First-principles data

At the r2SCAN on HSE06 geometries level, an interstitial hydrogen atom in corundum (Al2O3) (charge 0, spin 1/2, about S6 symmetry, nucleus: Al with 6 O at 1.85 to 1.97 Å, 5.51 Å from the atom with the most spin, mean of 6 alike) (remark: this charge is never the stable one; the isotropic part lacks core polarization) shows a ²⁷Al Fermi contact coupling A_iso of 1.40 MHz and a b(²⁷Al) = (A∥ − A_iso)/2 of 0.14 MHz.